DFT results

1. Ba2 C1 F2 O3 (space group Pbcn, no. 60): r2SCAN meta-GGA bulk modulus B 57.1 GPa
2. N6 Ta3 Y1 (space group P2<sub>1</sub>/m, no. 11): r2SCAN meta-GGA bulk modulus B 256 GPa
3. WMnAl (space group I4mm): r2SCAN meta-GGA bulk modulus B 180 GPa
4. Br12 La7 P1 (space group R-3, no. 148): r2SCAN+rVV10 bulk modulus B 19.4 GPa
5. Bi2 Mg1 O5 (space group P2<sub>1</sub>/c, no. 14): r2SCAN meta-GGA bulk modulus B 63.9 GPa
6. ordered Mg<sub>2</sub>Sn<sub>0.75</sub>Si<sub>0.25</sub> (space group Pm-3m, no. 221): r2SCAN meta-GGA bulk modulus B 48.8 GPa
7. Mo1 Nb4 Ru3 (space group Pmmm, no. 47): r2SCAN meta-GGA bulk modulus B 242 GPa
8. Nb12 O29 (space group C2/m, no. 12): r2SCAN meta-GGA bulk modulus B 169 GPa
9. Hf2 Ni9 Sc1 (space group P4/mmm, no. 123): r2SCAN meta-GGA bulk modulus B 185 GPa
10. Ce1 O6 Ti2 (space group C2/c, no. 15): r2SCAN meta-GGA bulk modulus B 138 GPa
11. Ba2 O2 Se2 Sn1 (space group I4/mmm, no. 139): r2SCAN meta-GGA bulk modulus B 51.4 GPa
12. Ge4 Ir1 Ni3 Sr2 (space group P-4m2, no. 115): r2SCAN meta-GGA bulk modulus B 97.7 GPa